DFT results

alpha-alumina (R-3c, rhombohedral), Si–H defect pair (Si(Al)–H(i)), spin magnetic moments of 0 and 1 μB in charge states +2 and +1, respectively | DD-r2SCAN + one-dimensional multiphonon theory with HSE06 coupling (remark: it has rearranged away from the named sites; one charge is never the lowest (negative U); the pair isn't bound at some charges; one vibration describes it poorly; from an extrapolated curve; other routes probably dominate; such values missed their lab check badly, and real capture can be far faster) | electron capture cross-section σn at room temperature via direct multiphonon emission, defect charge q = +2 before capture: 8.4e-15 cm²
wurtzite GaN (P63mc), interstitial Ta, net spin 0 μB at charge +3 and 1 μB at charge +2 | HSE06 + one-dimensional multiphonon theory (remark: the same atoms are lower as another defect; from an extrapolated curve; other routes probably dominate; depends on where the coupling is taken; such values missed their lab check badly, and real capture can be far faster) | electron capture cross-section σn at room temperature via direct multiphonon emission, defect charge q = +3 before capture: 3.7e-17 cm² | electron capture cross-section σn at 150 K via direct multiphonon emission, defect charge q = +3 before capture: 4.7e-17 cm² | electron capture cross-section σn at 450 K via direct multiphonon emission, defect charge q = +3 before capture: 3.4e-17 cm² | electron capture coefficient Cn at room temperature by direct multiphonon capture, initial charge state +3: 9.6e-10 cm³/s | activation energy of the electron capture cross-section near 300 K, charge state +3: -0.01 eV
diamond cubic silicon (Fd-3m, cubic), S–Se defect pair (S(Si)–Se(Si)), spin magnetic moments of 1 and 0 μB in charge states +1 and 0, respectively | r2SCAN + one-dimensional multiphonon theory with HSE06 coupling (remark: depends on the cell's size; from an extrapolated curve; other routes probably dominate; such values missed their lab check badly, and real capture can be far faster) | electron capture cross-section σn at room temperature via direct multiphonon emission, defect charge q = +1 before capture: 3.6e-15 cm²
4H-silicon carbide (P63mc, hexagonal), Al–vacancy defect pair (Al(Si)–V(C)), C at the h site, Si at the k site, total moment 0 μB for q = +1 and 1 μB for q = 0, metastable geometry for q = +1 | HISS + one-dimensional multiphonon theory with HSE06 coupling (remark: from an extrapolated curve; other routes probably dominate; such values missed their lab check badly, and real capture can be far faster) | electron capture cross-section σn at room temperature via direct multiphonon emission, defect charge q = +1 before capture: 5.7e-17 cm²